Simulation summary

amorphous Ga-Zn oxide (Ga:Zn = 5:1), Ga atom (bonded to 5 O; to 4 O without the defect; 2.47 Å from the defect) at interstitial H (charge -1; as a hydroxyl; nearest metals Zn at 2.5 Å, Ga at 2.5 Å, Ga at 2.5 Å, Ga at 2.6 Å and Ga at 2.8 Å) by r2SCAN (remark: not checked against measurements; a learned potential made the glass; metals trap two of the electrons; includes a lasting rearrangement of the glass; without the cell's charged background, about 0.2 eV higher per unit of positive charge; with the core hole its sign may differ) -> ΔEB(Ga 1s, initial state) with respect to the pristine-film Ga average 0.41 eV, Ga 1s binding energy shift in the initial-state approximation, relative to the same atom without the defect -0.24 eV
amorphous ternary oxide containing indium and gallium in a mole ratio of 1 to 5, Ga atom (with a share of the trapped electrons; neighbours O at 1.87, 1.88 and 1.91 Å; nearest metal Ga at 2.38 Å; 4.16 Å from the defect) at interstitial H (charge -1; as a hydroxyl; nearest metals Ga at 2.6 Å, Ga at 2.6 Å, Ga at 2.8 Å, Ga at 2.8 Å and In at 3.0 Å) by r2SCAN (remark: not checked against measurements; a learned potential made the glass; the structure isn't a minimum in HSE06; metals trap two of the electrons, and in HSE06 such forms are almost never as stable as charge +1; includes a lasting rearrangement of the glass; without the cell's charged background, about 0.2 eV higher per unit of positive charge; with the core hole its sign may differ) -> ΔEB(Ga 1s, initial state) with respect to the pristine-film Ga average 0.05 eV, Ga 1s binding energy shift in the initial-state approximation, relative to the same atom without the defect -0.42 eV
non-crystalline Ga2O3, Ga atom (with a share of the trapped electrons; neighbours O at 1.90, 1.96 and 1.97 Å; nearest metal Ga at 2.73 Å; 1.25 Å from the defect) at an O vacancy (charge 0; the missing O was bonded to 4 Ga; nearest metals Ga at 1.2 Å, Ga at 1.7 Å, Ga at 2.2 Å, Ga at 2.5 Å and Ga at 3.5 Å) by r2SCAN (remark: not checked against measurements; a learned potential made the glass; with the core hole its sign may differ) -> ΔEB(Ga 1s, initial state) with respect to the pristine-film Ga average 0.00 eV, Ga 1s binding energy shift in the initial-state approximation, relative to the same atom without the defect -0.04 eV
amorphous In-Ga-Zn oxide (In:Ga:Zn = 1:4:1), Ga atom (bonded to 4 O; 2.64 Å from the defect) at an O vacancy holding two H (charge +2; as one H on metal and a hydroxyl; the missing O was bonded to 2 Ga and 1 Zn; nearest metals Ga at 1.9 Å, Ga at 2.2 Å, Zn at 2.6 Å, Ga at 3.0 Å and Ga at 3.6 Å) by r2SCAN (remark: not checked against measurements; a learned potential made the glass; without the cell's charged background, about 0.2 eV higher per unit of positive charge; with the core hole its sign may differ) -> ΔEB(Ga 1s, initial state) with respect to the pristine-film Ga average -0.13 eV, Ga 1s binding energy shift in the initial-state approximation, relative to the same atom without the defect 0.20 eV
amorphous Ga-Zn oxide (Ga:Zn = 2:1), Ga atom (bonded to 4 O; 3.61 Å from the defect) at an O vacancy (charge +2; the missing O was bonded to 2 Ga and 1 Zn; nearest metals Zn at 2.6 Å, Zn at 3.0 Å, Ga at 3.1 Å, Ga at 3.2 Å and Ga at 3.6 Å) by r2SCAN (remark: not checked against measurements; a learned potential made the glass; without the cell's charged background, about 0.2 eV higher per unit of positive charge; with the core hole its sign may differ) -> ΔEB(Ga 1s, initial state) with respect to the pristine-film Ga average 0.01 eV, Ga 1s binding energy shift in the initial-state approximation, relative to the same atom without the defect 0.20 eV
amorphous In-Ga oxide (In:Ga = 1:1), Ga atom (with a share of the trapped electrons; neighbours O at 1.88, 1.90 and 1.94 Å; nearest metal In at 2.86 Å; 1.31 Å from the defect) at an O vacancy (charge 0; the missing O was bonded to 2 In and 2 Ga; nearest metals Ga at 1.3 Å, In at 1.9 Å, In at 2.2 Å, Ga at 2.6 Å and Ga at 3.6 Å) by r2SCAN (remark: not checked against measurements; a learned potential made the glass; with the core hole its sign may differ) -> ΔEB(Ga 1s, initial state) with respect to the pristine-film Ga average -0.09 eV, Ga 1s binding energy shift in the initial-state approximation, relative to the same atom without the defect 0.01 eV